Computed values

* monoclinic Mg3BaGe8O20 (Pm, monoclinic): SG4 median energy of the optical transitions 9.804 eV
* tetragonal magnesium boronitride (P4/mmm, tetragonal), +2% equibiaxial strain in (001): mBJ median energy of the optical transitions 8.748 eV
* YbI2 (Pnnm), +5.4% shear strain between [001] and [100]: HSE06 hybrid DFT median energy of the optical transitions 7.899 eV, energy relative to the unstrained cell 2.934 meV/atom, shear stress 0.421 GPa
* rhombohedral calcium nickel fluoride (CaNiF6) (R-3, rhombohedral), +1.2% equibiaxial strain in (11-20): r2SCAN meta-GGA median energy of the optical transitions 5.245 eV, energy relative to the unstrained cell 0.251 meV/atom, mean in-plane stress, positive in tension 0.677 GPa
* triclinic tin lead oxide (SnPb5O8) (P-1, triclinic): LAK median energy of the optical transitions 5.622 eV
* SrSnO3 (Imma), +2% biaxial strain in the (100) plane: r2SCAN meta-GGA median energy of the optical transitions 9.081 eV, mean in-plane stress, positive in tension 6.258 GPa
* YScO3 (Pnma), -1% uniaxial strain along [001]: DFT (PBEsol) median energy of the optical transitions 8.174 eV, energy relative to the unstrained cell 0.901 meV/atom, uniaxial stress, positive in tension -2.164 GPa
* MgTe (P42/mnm), -0.5% uniaxial strain along [100]: HSE06+BSE median energy of the optical transitions 4.383 eV
* cubic SiC2N4 (Pn-3m, cubic): DFT (PBEsol) median energy of the optical transitions 5.927 eV
* orthorhombic xenon (Fmmm, orthorhombic): DFT-LDA median energy of the optical transitions 9.557 eV, energy relative to the bcc structure 15.32 meV/atom
* SnGe2SiTe8 (P-4): DFT (PBEsol) median energy of the optical transitions 2.457 eV
* orthorhombic scandium aluminum nitride (ScAl3N4) (Amm2, orthorhombic), C2 ordering: HSE06 hybrid DFT median energy of the optical transitions 9.062 eV, energy relative to the Amm2 order 0.000 meV/atom
* CoPS (P21/c): mBEEF median energy of the optical transitions 3.775 eV
* cubic potassium metaniobate, -1% uniaxial deformation along [001]: HSE06+BSE median energy of the optical transitions 5.330 eV
* KCN (Cc), at 1.5 GPa: mTASK median energy of the optical transitions 14.46 eV
* Mg4ZnHgAs4 (P3m1), -3% uniaxial strain along [0001]: TPSS median energy of the optical transitions 2.958 eV, energy relative to the unstrained cell 5.681 meV/atom, uniaxial stress, positive in tension -2.571 GPa